Calculated properties

Crystal & System & Theory & Remark & Shortest cobalt-cobalt bond from adsorbate to surface [Å] & Shortest Co–Al bond length between adsorbate and surface [Å] & Shortest C–Co bond length between adsorbate and surface [Å] & Longest cobalt-carbon bond length in the adsorbate [Å] & Longest carbon-oxygen bond length in the adsorbate [Å] \\
\hline
Co(CO)$_{4}$(ads) on (Al,Co)-terminated CoAl(110) with C$_{2}$H$_{5}$(ads) already present at 3.3 nm⁻² & surface cell area 0.91 nm² & rev-vdW-DF2 & it may split as it lands & 2.48 & 2.63 & 1.82 & 1.98 & 1.19 \\